Calculated properties

HSE06 + spin-orbit coupling predicts that HgAg2GeTe2Se2 (space group C2) has a σ3/τ (undoped, 300 K) of 9e-05 ×10¹⁸ per Ω m s, a σ3/τ (undoped, 600 K) of 0.025 ×10¹⁸ per Ω m s and a σ3/τ (undoped, 900 K) of 0.23 ×10¹⁸ per Ω m s.
r2SCAN + spin-orbit coupling predicts that K3AuGe4 (space group Pmmn) (remark: The undoped crystal's own electrons and holes change the coefficient by 10 μV/K or more up to 10¹⁸ per cm³ at 900 K, and the second set's often at heavier doping and lower temperature too. Those values hang on the gap, and on giving electrons and holes the same relaxation time. r2SCAN usually makes a gap too narrow. HSE06 gives these bands a gap of 1.13 eV) has an electrical conductivity per relaxation time σ/τ of the undoped material at 600 K of 0.0024 ×10¹⁸ per Ω m s and an electrical conductivity per relaxation time σ/τ of the undoped material at 900 K of 0.075 ×10¹⁸ per Ω m s.
HSE06 + spin-orbit coupling gives cooperite (platinous sulfide) an undoped electrical conductivity over relaxation time along the a axis at 900 K of 0.0011 ×10¹⁸ per Ω m s and a relaxation-time-normalized electrical conductivity of the undoped crystal parallel to the c axis at 900 K of 0.0013 ×10¹⁸ per Ω m s.
HSE06 + spin-orbit coupling gives InBiS (space group C2/m) a σ3/τ (undoped, 300 K) of 0.00024 ×10¹⁸ per Ω m s, a σ3/τ (undoped, 600 K) of 0.035 ×10¹⁸ per Ω m s and a σ3/τ (undoped, 900 K) of 0.22 ×10¹⁸ per Ω m s.